According to r²SCAN, the (10-1) surface plane of Y2Bi2O7 in P21 (O-terminated, with Bi beneath) has an energy of the lowest unoccupied surface state below the CBM of 0.26 eV and a mean of the two principal surface stresses (tension positive) of 1.7 N/m.
At the r²SCAN+rVV10 with HSE06 band edges level, interstitial Se in Ba3P2Se8 in P21/c shows a transition level ε(2+/0) measured from the VBM of 0.37 eV, a transition level ε(2+/0) measured down from the CBM of 1.66 eV, a transition level ε(0/2-) measured from the VBM of 1.56 eV and a transition level ε(0/2-) measured down from the CBM of 0.47 eV.